Calculations on palladium solute at the Σ11[11̄0](332) symmetrical tilt grain boundary in face-centered cubic copper (areal solute density 1/1.20 nm⁻²) with RPBE (remark: the same calculation in r2SCAN missed its lab check) yield an energy change on moving the solute from a substitutional site in bulk Cu to the most stable segregation site of -0.18 eV.
Calculations on palladium segregated at the Cu(111)∥Al-terminated wz-AlN(0001) coincidence interface (substitutional at the Cu site under greatest compression, 0.72 nm² per solute, 13:9 supercell matching, rotation 13.9°, in-plane strain in AlN of -2.2% and -2.2%) with DFT-r2SCAN (remark: not checked against measurements; an idealized interface, with no sites tried inside the AlN) yield a segregation energy relative to a substitutional site in bulk Cu (negative = favorable segregation) of -0.01 eV.
Calculations on niobium at the coincidence-lattice interface of copper (111) with the nitrogen-terminated (0001) face of WC-type TaN (substitution at the most open Cu site, coverage one solute per 0.66 nm², 4 and 3 surface cells matched, relative rotation 30°, TaN strained -0.6% and -0.6%) with DFT-r2SCAN (remark: not checked against measurements; an idealized interface, with no sites tried inside the TaN; may depend strongly on the coverage; the two sides sheared, so it depends on the coverage) yield a segregation energy relative to a substitutional site in bulk Cu (negative = favorable segregation) of 0.03 eV.
Calculations on As at the coincidence interface of Cu(111) with N-terminated TiN(111) (one solute atom per 0.66 nm², matched at 4:3 surface cells, rotated by 30°, TiN strained by -2.4% and -2.4%) with RPBE (remark: not checked against measurements; an idealized interface, with no sites tried inside the TiN) yield an energy change on moving the solute from a substitutional site in bulk Cu to the most stable segregation site of 0.09 eV.